First-principles data

crystal  symmetry  system  functional  result  expt.
chalcopyrite MgSiAs₂  I4̄2d, no. 122  -  DFT-PBE  volume 24.0 Å³/atom  -
UO₂Br  Cmcm, no. 63  -  r2SCAN+rVV10  largest atomic moment 0.87 μB; magnetisation 0.00 T; lead of parallel spins over the best other order -11 meV per magnetic atom  -
RhBe₃  P6₃/mmc, no. 194  no spin  DFT-r2SCAN  volume 9.3 Å³/atom  -
BaCO₃  I4₁, no. 80  -  DFT-HSE06  calculated least direct gap 5.41 eV; density 4.30 g/cm³  BaCO3 (Pnma): density = 4.3 g/cm³ (synthetic)
K2InIO6  Fm-3m  -  DFT-PBE  density 5.02 g/cm³; energy above competing phases 90 meV/atom; cohesive energy 3.44 eV/atom; states at Fermi level 0.18 per eV per atom  -
InN₃  R3̄m, no. 166  -  DFT-HSE06  calculated least direct gap 2.25 eV  -
Mn₃O₄(OH)₂  C2, no. 5  -  r2SCAN+U  shear modulus 84 GPa; Young's modulus 213 GPa  -
Ca₂CoNbO₆  P2₁/c, no. 14  -  DFT-r2SCAN  energy of formation -2.76 eV/atom  -
CsMgH3  Pm-3m  -  DFT-r2SCAN  volume 15.3 Å³/atom  -
Re₃Se₃SBr  P1̄, no. 2  -  r2SCAN+rVV10  density 8.46 g/cm³; energy above competing phases -3 meV/atom; cohesive energy 5.12 eV/atom  -
monoclinic ScOF  P2₁/c, no. 14  -  r2SCAN+rVV10  calculated least direct gap 5.17 eV  -
AlBSO₆  P1, no. 1  -  DFT-HSE06  calculated least direct gap 7.48 eV; density 2.11 g/cm³; energy above competing phases 88 meV/atom  -
Sn₂B₂O₃Te₂  P3, no. 143  no spin  r2SCAN+rVV10  energy of formation -1.47 eV/atom  -
SmInGa₆  Fm3̄m, no. 225  -  the learned potential PET-OMat, at its own relaxed structure and not DFT's  volume in a learned potential, at its own relaxed structure 21.59 Å³ per atom; formation energy in a learned potential, at its own relaxed structures -0.182 eV per atom; energy above rivals in a learned potential, at its own relaxed structures 109 meV per atom  -
VPt₂  Cmcm, no. 63  -  DFT-PBEsol  density 17.25 g/cm³; states at Fermi level 0.64 per eV per atom  -
NiMnS₂  R3̄m, no. 166  -  DFT-r2SCAN  volume 14.9 Å³/atom  -